DFT results

* W8Cr [I4/mmm], dilute Cu solute: DFT-r2SCAN heat of solution of Cu 1.12 eV, heat of solution of Cu at saturation 1.12 eV, change of volume by one atom of Cu 0.6 Å³, excess of the heat at saturation over that from the element 0.00 eV
* ZrFeCo [#74], dilute Cu solute: DFT-r2SCAN heat of solution of Cu -0.01 eV, heat of solution of Cu at saturation 0.13 eV, change of volume by one atom of Cu -6.9 Å³, excess of the heat at saturation over that from the element 0.13 eV
* Co7NiSi16 [#225], dilute Cu solute: DFT-r2SCAN heat of solution of Cu -0.10 eV, heat of solution of Cu at saturation 0.00 eV, change of volume by one atom of Cu 2.5 Å³
* θ-tantalum nitride, dilute Cu solute: DFT-r2SCAN heat of solution of Cu 2.68 eV, heat of solution of Cu at saturation 2.68 eV, change of volume by one atom of Cu -1.8 Å³, excess of the heat at saturation over that from the element 0.00 eV
* Sc3Hf5N8 [#166], dilute Cu solute: DFT-PBEsol heat of solution of Cu 1.52 eV, heat of solution of Cu at saturation 1.52 eV, change of volume by one atom of Cu -1.0 Å³, excess of the heat at saturation over that from the element 0.00 eV
* Zr6CN [#163], dilute Cu solute: DFT-r2SCAN heat of solution of Cu 0.66 eV, heat of solution of Cu at saturation 1.26 eV, change of volume by one atom of Cu 10.2 Å³, excess of the heat at saturation over that from the element 0.59 eV
* Ta5Ru6Rh [#71], dilute Cu solute: DFT-r2SCAN heat of solution of Cu -0.20 eV, heat of solution of Cu at saturation -0.14 eV, change of volume by one atom of Cu -8.1 Å³, excess of the heat at saturation over that from the element 0.07 eV
* CoIr3 [#139], dilute Cu solute: DFT-r2SCAN heat of solution of Cu 0.22 eV, heat of solution of Cu at saturation 0.22 eV, change of volume by one atom of Cu 0.0 Å³, excess of the heat at saturation over that from the element 0.00 eV